Task: estimate the DFT-PBEsol result for CsAgH3 (space group I4/mmm).
Answer: direction-averaged hole mass m_h (harmonic mean) 0.448 m_0, Voigt–Reuss–Hill shear modulus 6.43 GPa, aggregate Young's modulus Y (VRH) 16.70 GPa, single-crystal elastic constant C11 28.06 GPa and single-crystal elastic constant C12 -1.71 GPa

Task: estimate the DFT-r2SCAN result for Zn2Sn2GeO8 (space group C2) (remark: doubtful).
Answer: direction-averaged hole mass m_h (harmonic mean) 1.784 m_0

Q: What does mBEEF give for Na4Ag2BrCl5 (space group Cmmm)?
A: The direction-averaged hole mass m_h (harmonic mean) is 0.694 m_0.

Q: What does DFT-PBEsol give for ScMoN3 (space group Pmc21)?
A: The direction-averaged hole mass m_h (harmonic mean) is 0.967 m_0, the Voigt–Reuss–Hill shear modulus is 65.72 GPa, the aggregate Young's modulus Y (VRH) is 174.8 GPa, the ν_H is 0.330 and the polycrystalline longitudinal sound velocity is 7.044 km/s.

Task: estimate the DFT-r2SCAN result for MgZn4Se4Te (space group Cm) (remark: doubtful).
Answer: direction-averaged hole mass m_h (harmonic mean) 0.345 m_0

Q: What does DFT-r2SCAN give for ScGaO3 (space group R32) (remark: doubtful)?
A: The direction-averaged hole mass m_h (harmonic mean) is 1.420 m_0.

Q: What does DFT-r2SCAN give for BeCuGaSe3 (space group Cm) (remark: doubtful)?
A: The direction-averaged hole mass m_h (harmonic mean) is 0.876 m_0.

Q: What does DFT (LDA) give for InAl2P2As (space group P3m1)?
A: The direction-averaged hole mass m_h (harmonic mean) is 0.249 m_0.

Q: What does DFT-PBEsol give for RbAuClF2 (space group C2/m) (remark: doubtful)?
A: The direction-averaged hole mass m_h (harmonic mean) is 2.494 m_0.

Task: estimate the TASK result for In2Al2AsSb3 (space group P3m1).
Answer: direction-averaged hole mass m_h (harmonic mean) 0.180 m_0

Task: estimate the DFT-r2SCAN result for CdMnS2 (space group Pmm2) (remark: not the ground state).
Answer: direction-averaged hole mass m_h (harmonic mean) 0.439 m_0 and largest atomic spin magnetic moment 4.447 Bohr magnetons

Task: estimate the OFR2 result for Sr3CaSe8 (space group P2).
Answer: direction-averaged hole mass m_h (harmonic mean) 1.010 m_0 and mixing energy relative to SrSe2 and CaSe2 in the C2/c structure 3.503 meV atom⁻¹

Q: What does DFT-r2SCAN give for Rb2Cd2F4BrCl (space group I4mm) (remark: doubtful)?
A: The direction-averaged hole mass m_h (harmonic mean) is 3.204 m_0.

Q: What does vdW-DF-C09 give for Sr2InO3Cl (space group P4/nmm)?
A: The direction-averaged hole mass m_h (harmonic mean) is 0.862 m_0.

Q: What does rev-vdW-DF2+U give for CsNaMgO2 (space group C2/c) (remark: doubtful)?
A: The direction-averaged hole mass m_h (harmonic mean) is 3.292 m_0.

Q: What does r2SCAN+rVV10 give for MgTl2O2 (space group R-3m)?
A: The direction-averaged hole mass m_h (harmonic mean) is 0.630 m_0.

Task: estimate the DFT-r2SCAN result for Hg3PbSe4 (space group P-43m).
Answer: direction-averaged hole mass m_h (harmonic mean) 1.457 m_0, maximum zone-centre phonon frequency ω_max of the modelled cell 157.7 cm⁻¹ and mixing energy relative to HgSe and PbSe in the F-43m structure 29.12 meV atom⁻¹

Task: estimate the AK13 result for Sc3RbCu2O6 (space group C2/m) (remark: doubtful).
Answer: direction-averaged hole mass m_h (harmonic mean) 2.358 m_0

Task: estimate the DFT-PBEsol result for ordered Cd0.2Zn0.8Te (space group R3m).
Answer: direction-averaged hole mass m_h (harmonic mean) 0.220 m_0, Voigt–Reuss–Hill shear modulus 21.28 GPa, aggregate Young's modulus Y (VRH) 55.61 GPa, single-crystal elastic constant C11 79.99 GPa and single-crystal elastic constant C12 32.78 GPa

Q: What does DFT (LDA) give for CsGaSe2 (space group C2/c)?
A: The direction-averaged hole mass m_h (harmonic mean) is 1.047 m_0.

Task: estimate the r2SCAN+D3(BJ)-ATM result for K2LiScBr6 (space group I4/m) (remark: doubtful).
Answer: direction-averaged hole mass m_h (harmonic mean) 1.688 m_0

Q: What does mBJ give for Sc2InAlN4 (space group Pm) (remark: doubtful)?
A: The direction-averaged hole mass m_h (harmonic mean) is 1.148 m_0.

Q: What does optPBE-vdW give for Ga2BNP2 (space group Cm)?
A: The direction-averaged hole mass m_h (harmonic mean) is 0.274 m_0.

Task: estimate the SCAN result for ZnAlAsS (space group R3m).
Answer: direction-averaged hole mass m_h (harmonic mean) 0.299 m_0